HSE06-D3(BJ)//r2SCAN+rVV10 run on α-cristobalite SiO2(101) with 4.9 Q3 silanols (single Si-OH) per nm², reaction O-Sb(OEt)2* + Se(SiMe3)2 → O-Sb(OEt)(Se(SiMe3))* + SiMe3(OEt) (ligand swap with a co-reactant; following O-H* + Sb(OEt)3 → O-Sb(OEt)2* + EtOH; the grafted Sb is bonded to one O of the surface), periodic surface cell, 1.63 nm² (remark: not checked against measurements; includes a rearrangement after desorption) finished: energy needed to release the adsorbed product into the gas phase = -0.20 eV